compound	space group	case	method	remark	result
initially bare bixbyite In2O3(111) surface at an adsorbed HCl coverage of 10.1 nm⁻²	-	cell area 1.78 nm²	r2SCAN+rVV10	a rebuilt layer, which a real surface needn't reach; from a provisional projection	initial-state average ICOHP of the back bonds to In left unbroken, for surface O that gains 1 added H neighbours -3.91 eV; ⟨ICOHP⟩ of intact O–In backbonds, after modification, surface O with 1 added H -3.09 eV
hydrogenated amorphous silicon carbide (SiC:H) with 42% H (modelled as Si40C44H60)	-	one Xe atom, at one cell's bottleneck, centred 1.04 Å from the nearest atom of the undisturbed glass, closest contact Xe to H 2.36 Å, at the transition state	r2SCAN+rVV10	the glass is a bond-switching model; the top is approximate, as no saddle converged	highest harmonic vibrational wavenumber of the guest in the rigid glass 160 cm^-1; 2nd highest harmonic frequency from the guest-only partial Hessian 140 cm^-1
amorphous phase of In-Ga-Zn-O with 10:1:1 cation stoichiometry	-	O atom (bonded to 2 In and 1 Ga; 2.96 Å from the defect) at interstitial H (charge +1; as a hydroxyl; nearest metals Zn at 2.2 Å, In at 2.5 Å, In at 2.6 Å, In at 2.7 Å and In at 2.9 Å)	r2SCAN	such values missed their lab check; a learned potential made the glass	NQCC C_Q for ¹⁷O 3.92 MHz; electric field gradient asymmetry parameter 0.67
adsorbate-free Cu(111)	-	N atom (bonded to 3 C, and to Cu of the surface) of intact adsorbed NMe3, adsorption density 1.14 nm⁻²	RPBE ΔSCF on r2SCAN+rVV10 geometries	its lab check passed, but had no case like this	N 1s BE (vs. EF, one-point calibration to experiment) 400.01 eV
amorphous In-Zn oxide (In:Zn = 1:1)	-	O atom (bonded to 2 In and 2 Zn at 2.01 to 2.18 Å), defect-free, quenched sample 3	r2SCAN with semicore states	such values missed their lab check; a learned potential made the glass	NQCC C_Q for ¹⁷O 2.66 MHz
reaction of adsorbed MoH2 with adsorbed H to form adsorbed MoH and adsorbed H2 on the Si-terminated (112) surface of MoSi2 in the tetragonal structure	-	-	RPBE//rev-vdW-DF2	this method puts whole depositions too far uphill	reaction energy relative to isolated adsorbed species, without coadsorbate interactions 0.83 eV
t-ZrO2:Ni (P42/nmc) with 6.25% Ni on the cation sublattice and 3.12% charge-compensating V_O on the O sublattice	-	fully relaxed, single Zr30Ni2O62 SQS	HSE06	not checked against measurements; the tetragonal cell is distorted, and is tetragonal only on average	direction-averaged optical permittivity 4.65
the aqueous cleavage of the Si-Si bond of Si(SiH3)2(OH)-SiH3 (a cluster model of silicon) by HCl	-	3 further explicit waters, etchant at 1 mol/L, its parts already together, direct path with no adduct	r2SCAN-D4/SMD//B3LYP-D4	this method missed its lab check	Gibbs free energy of activation ΔG‡ at 25 °C for the greatest climb from the reactants or any previously reached minimum 128.2 kJ mol⁻¹; log10 of the Eyring rate constant per bond (s⁻¹) at 25 °C and 1 M preassociated etchant -9.7
Si3≡Si• dangling bond near the HfSiO4/Si(001) interface	-	0.6 Å into the Si from interface 1, the upper (001) face of Si against HfSiO4, total charge 0, reaction: Si• + H2O → Si-OH + H	r2SCAN	one path at one site in one model; the released atom ends up bonded, not free; an end point may not be fully relaxed; more than one step, with one saddle converged; the path dips below its start; the path dips below its end; the reactants have a lower arrangement; the products have a lower arrangement; only H's modes are counted; not checked against measurements	zero-point energy correction to the forward activation energy, with hydrogen -0.229 eV; change in forward barrier height due to zero-point energy, deuterated -0.162 eV; zero-point correction to the reverse barrier with hydrogen -0.060 eV; ZPVE correction to the reverse reaction barrier with D -0.042 eV; ZPE correction to the reaction energy (H) -0.170 eV; ZPE correction to the reaction energy (D) -0.120 eV
HfSiO4 (hafnium(IV) silicate)	I4_1/amd	Zn_Hf center	r2SCAN with HSE06 band edges + a polaron self-interaction correction	a charge may not be stable; such peaks were too low in GaN	Eem (radiative e⁻ capture, initial charge -1) 4.44 eV
cubic diamond (carbon)	-	F_i center, in the q = +1 charge state	PBEsol	from a small supercell, whose images affect the defect strongly; rough, as an atom is too loosely held to be harmonic	force constant k of the F–C stretch (2 nearest C atoms) 28.5 eV/Å²; F–C bond-stretching force constant k (3rd–4th closest C atoms) 16.1 eV/Å²
CHCCHCHCHC* on Rh(211)	-	-	rev-vdW-DF2	this method missed its lab check	E_f (vs. CH4(g), H2(g)) 4.93 eV
hydrogenated amorphous silicon carbonitride (SiCN:H) with 39% H (modelled as Si36N22C28H54)	-	reaction Si-CH3 + NH3 → Si-NH2 + CH4 of one molecule with one Si-CH3 bond, at one 1.87 Å bond picked as typical, with the attacked Si bonded to 2 N and 2 C, and the leaving C to 3 H and 1 Si at angles of 110°, 111° and 113° to the bond	rev-vdW-DF2 on r2SCAN+rVV10 geometries	barely checked against measurements; the glass is a bond-switching model; probably about 0.2 eV too low, to judge by coupled cluster on molecules	saddle-point energy (isolated molecule + pristine glass taken as zero) 2.00 eV; activation energy relative to the molecule's lowest-energy state next to the bond 1.62 eV
gas-phase electron-impact dissociative ionization e + HfCl(NH2)3 → Hf(NH2)3⁺ + Cl + 2e	-	-	CCSD(T)//ωB97X-D3(BJ)	not checked against measurements	0 K thermochemical limit for the reaction 11.33 eV
low-density non-crystalline InGaZnO4 (mass density 4.75 g/cm³)	-	Ga atom (neighbours O at 1.84, 1.84 and 1.87 Å; H at 1.56 Å; nearest metal In at 2.99 Å; 1.56 Å from the defect) at interstitial H (charge -1; as H on metal; nearest metals Ga at 1.6 Å, Ga at 2.0 Å, Ga at 2.8 Å, Zn at 3.3 Å and In at 3.4 Å)	r2SCAN ΔSCF	not checked against measurements; a learned potential made the glass; usually not the lowest form at this charge; without the cell's charged background, about 0.2 eV higher per unit of positive charge	Ga 2p XPS binding energy shift vs. the mean over Ga atoms in the defect-free film -0.32 eV
mono-H-terminated Si(100)-(2×1) (one H bonded to each dimer atom)	-	etch step F2(g) → F (on a further Si and a further Si) + F (on its neighbour Si), with the surface's Si-Si parted (the first reaction of F2 near the Ge-Si dimer bond of (*Si)2(*SiH)GeH; Ge in place of the reacting Si atom), cell area 1.18 nm²	HSE06-D3(BJ)//r2SCAN+rVV10	not checked against measurements	product energy with respect to the separated reactants -5.70 eV
CoSi2 (cobalt disilicide)	Fm-3m	freestanding [100]-oriented nanowire, 0.6 nm in diameter,, wire stoichiometry Co4Si8, 12 atoms in the 1D unit cell, temperature 300 K, axial current flow	RPBE on rescaled r2SCAN geometries	not checked against measurements; partly reconstructed from the ideal cut	Sharvin conductance 1.15 G₀; ballistic electrical conductance divided by cross-section area 0.307 ×10¹⁵ S/m²; ballistic G/A as a fraction of the bulk value 0.390; CRTA conductivity divided by the bulk value at identical τ 0.110; G↑/(G↑ + G↓) in the ballistic limit (↑ = majority spin) 44 %
initially pristine α-Al2O3(0001) after substitution of 2 F for each of 10.2 O atoms per nm²	-	reaction O(surface) + F2(g) → 2 F(surface) + 1/2 O2(g), cell area 1.37 nm²	RPBE//r2SCAN+rVV10	not checked against measurements; a rebuilt layer, which a real surface needn't reach	mean energy change of the reaction on going from zero to this coverage -4.77 eV
Al2Ti	Cmmm	0.2 at.% off stoichiometry on the Al-rich side, lattice constants a < b	RPBE + transition-state theory with r2SCAN vibrations	the same calculation in r2SCAN missed its lab check on diffusion in compounds; a lower path may exist	local Arrhenius slope −kB ∂ln D/∂(1/T) at 300 °C for net-transport, non-tracer D of whole formula units along a 2.85 eV; log10[Df.u. (cm² s⁻¹)] for net mass transport, not tracer diffusion, at 100 °C, ∥ a -39.9; log10[Df.u. (cm² s⁻¹)] for net mass transport, not tracer diffusion, at 300 °C, ∥ a -26.3; log10[Df.u. (cm² s⁻¹)] for net mass transport, not tracer diffusion, at 400 °C, ∥ a -22.6
clean Si(001)-2×1	-	reaction PH3(g) → PH2* + H* (dissociative adsorption; PH2 goes to the Si atom and H to the Sn atom) at the two atoms of one dimer (bare Si and bare Sn), 2.36 nm² cell	r2SCAN+rVV10	-	P-Si internuclear distance across the new bond in the optimized product structure 2.27 Å; H-Sn internuclear distance across the new bond in the optimized product structure 1.72 Å
decomposition of adsorbed W(CH3)Cl4 to adsorbed WCl4 and adsorbed CH3 on the W(110) surface	-	-	RPBE//rev-vdW-DF2	this method puts whole depositions too far uphill	reaction energy relative to isolated adsorbed species, without coadsorbate interactions -0.45 eV
4H-SiC	P63mc	As on Si's site, 4H polytype, quasi-cubic (k) Si site, charge +1	PBEsol (partly with r2SCAN force constants) + T-matrix	not checked against measurements; the defect's scattering is probably a little low; a weak resonance can come from the cell's size	resonance frequency for phonon scattering 6.3 THz
gaseous Ti(OEt)	-	name: ethoxotitanium	r2SCAN-D4//ωB97X-D3(BJ)	not checked against measurements; a ground state's spin is unsure	IE_v 6.15 eV; adiabatic IP 5.95 eV; VEA 0.52 eV; EA_adiab 0.56 eV
bare Ru(0001)	-	reaction MoOF4 → MoF4* + O*, 1.01 nm² cell	RPBE//r2SCAN+rVV10	not checked against measurements; a structure isn't fully relaxed; its electronic state is in doubt	reaction energy to the adsorbed products, relative to the separated reactants -0.01 eV